Formula & Space group & Method & Centre of gravity of the occupied As 4s states with respect to the top of the valence band [eV] & Number of electrons in occupied 4p states per As atom & Centre of gravity of the occupied As 4p states with respect to the top of the valence band [eV] & Number of electrons in occupied 4p states per Se atom & Centre of gravity of the occupied Se 4p states with respect to the top of the valence band [eV] \\
\hline
As$_4$CdIn$_4$Se & R3m, rhombohedral & r²SCAN+rVV10 & -10.63 & 3.8 & -2.52 & 5.0 & -2.90 \\